DFT-LDA predicts that ZrVN2 (P4/mmm) (on the lattice of ZrNbN2) (remark: doubtful) has a spin polarization near the Fermi level of 24.15 % and a largest atomic spin magnetic moment of 0.499 μ_B.

DFT (PBEsol) gives BaCoSO (Cmcm) (+0.75% uniaxial strain along [010]) (remark: doubtful) a spin polarization near the Fermi level of -47.35 %.

DFT (PBE) predicts that C14 Fe2Hf (P6_3/mmc) (+1.5% uniaxial strain along [0001]) has a spin polarization near the Fermi level of -7.13 %, a largest atomic spin magnetic moment of 1.833 μ_B, a ΔE vs. the undeformed cell of 2.204 meV per atom and a uniaxial stress (+ tensile, − compressive) of 3.399 GPa.

DFT (PBE) predicts that MnFePt2 (P2/m) (on the lattice of MnFeCo2) has a spin polarization near the Fermi level of -8.02 % and a largest atomic spin magnetic moment of 2.453 μ_B.

r2SCAN+rVV10 predicts that Pt3FeCo4 (I4/mmm) (remark: doubtful) has a spin polarization near the Fermi level of -70.51 %.

DFT (PBE) predicts that Heusler Co2ZnGe (remark: doubtful) has a spin polarization near the Fermi level of 15.21 %.

DFT (PBEsol) gives a sheet of VSe2 a spin polarization near the Fermi level of -8.94 % and an average two-dimensional elastic modulus E2D of 77.54 N/m.

DFT (PBEsol) gives Nb3CrS6 (P6_322) (+1.5% biaxial strain in the (10-10) plane, other dimensions held) a spin polarization near the Fermi level of 61.48 %, a largest atomic spin magnetic moment of 2.555 μ_B and a ⟨σ∥⟩ (tension positive) of 3.141 GPa.

DFT (PBE) predicts that vanadium monoselenide (P6_3/mmc) (on the lattice of NiSe) has a spin polarization near the Fermi level of 31.35 %, a largest atomic spin magnetic moment of 1.391 μ_B, an unscreened plasma energy averaged over polarisation directions of 4.334 eV, a c-axis Drude plasma frequency of 5.515 eV, a ρ0λ averaged over transport directions of 9.395 10⁻¹⁶ Ω m² and a bulk resistivity × MFP, c direction of 5.815 10⁻¹⁶ Ω m².

DFT (PBE) predicts that RuTiSr3O7 (I4mm) (on the lattice of Sr3HfRuO7) has a spin polarization near the Fermi level of -35.99 % and a largest atomic spin magnetic moment of 1.395 μ_B.

DFT (PBE) gives a two-dimensional (2D) nanosheet of SnVSe4 (remark: doubtful) a spin polarization near the Fermi level of 56.27 % and a largest atomic spin magnetic moment of 0.931 μ_B.

DFT (PBE) predicts that TiRuSr2O6 (P4/mmm) (at 8 GPa) (remark: doubtful) has a spin polarization near the Fermi level of 20.90 % and a largest atomic spin magnetic moment of 0.453 μ_B.

SCAN predicts that La2RuBiO6 (R3) has a spin polarization near the Fermi level of -100 % and a largest atomic spin magnetic moment of 0.789 μ_B.

DFT (PBEsol) predicts that Fe3Si (Pm-3n) has a spin polarization near the Fermi level of -6.28 % and a largest atomic spin magnetic moment of 2.145 μ_B. As measured, Fe3Si (DO3, Fm-3m) has an ordered moment of 2.23 μB (for Fe, D site, 8 nearest Fe neighbours, neutron diffraction).

DFT (PBE) gives a two-dimensional (2D) nanosheet of TiMoZr2Se8 a spin polarization near the Fermi level of 13.02 % and a largest atomic spin magnetic moment of 0.353 μ_B.

DFT-LDA predicts that Fe7CuC2 (P4/mmm) has a spin polarization near the Fermi level of -24.47 % and a largest atomic spin magnetic moment of 2.950 μ_B.

DFT (PBE) predicts that MnFePd6 (Fm-3m) (remark: doubtful) has a spin polarization near the Fermi level of 6.47 %.

DFT (PBE) predicts that Sr2RuNbO6 (P4/mmm) (+3% biaxial strain in the (001) plane, other dimensions held) (remark: doubtful) has a spin polarization near the Fermi level of -56.47 %.

DFT (PBE) gives RuAg (P-6m2) a spin polarization near the Fermi level of 7.25 %.

DFT (PBEsol) gives Ta2Co12P7 (P-6) (remark: doubtful: the average over energy may be far from the value at the Fermi level itself, and can even change the other way) a spin polarization near the Fermi level of -14.30 %.

DFT (PBEsol) gives bismuth manganite (R3c) (on the lattice of BiNiO3) (remark: doubtful) a spin polarization near the Fermi level of -3.61 %.

r2SCAN+rVV10 gives MnSc2S4Cl2 (I4/mmm) (+2.25% shear strain between [110] and [001]) (remark: doubtful: the average over energy may be far from the value at the Fermi level itself, and can even change the other way) a spin polarization near the Fermi level of 98.28 %.

DFT (PBE) predicts that Bi4Mn2CaSr (P4mm) (+1.2% uniaxial strain along [100]) (remark: not the ground state) has a spin polarization near the Fermi level of -25.04 %, a largest atomic spin magnetic moment of 3.780 μ_B, a ΔE vs. the undeformed cell of 0.643 meV per atom and a uniaxial stress (+ tensile, − compressive) of 0.634 GPa.

DFT (PBE) predicts that CrMgF4 (Cmmm) has a spin polarization near the Fermi level of 100 %.

DFT (PBE) gives Fe6Co (C2/m) (+1.6% biaxial strain in the (001) plane) (remark: doubtful) a spin polarization near the Fermi level of 15.61 %.

PW91 gives AlCo8Ta3 (R3m) (remark: doubtful: the result may have an error that comes from the set-up or the analysis) a spin polarization near the Fermi level of -11.60 % and a largest atomic spin magnetic moment of 0.287 μ_B.

DFT (PBE) predicts that CuFeY (Imma) has a spin polarization near the Fermi level of -51.75 % and a largest atomic spin magnetic moment of 1.794 μ_B.

DFT (PBE) gives Ir3CeB2 (P6/mmm) a spin polarization near the Fermi level of 44.24 % and a largest atomic spin magnetic moment of 0.349 μ_B.

DFT (PBEsol) predicts that VGe3 (Pm-3n) (remark: doubtful) has a spin polarization near the Fermi level of -40.16 %.

AM05 predicts that Ni7CuC2 (P4/mmm) has a spin polarization near the Fermi level of -18.50 % and a largest atomic spin magnetic moment of 0.555 μ_B.

DFT (PBEsol) gives MoY2N2O2 (P-6m2) (remark: doubtful) a spin polarization near the Fermi level of -9.26 %.

DFT (PBE) gives MoNbO5 (Amm2) a spin polarization near the Fermi level of 15.56 % and a largest atomic spin magnetic moment of 0.325 μ_B.